Computed values

PBEsol on rescaled r²SCAN geometries run on Mo3Al in Pm-3n, #223, C interstitial (C_i), p(CH4) = p(H2) = 1 bar, assuming no compound formation (remark: not checked against measurements) finished: log₁₀ c_eq (dissolved C atoms per host atom, T = 100 °C) = -40.8, log₁₀ c_eq (dissolved C atoms per host atom, T = 400 °C) = -19.9, log₁₀ c_eq (dissolved C atoms per host atom, T = 800 °C) = -10.1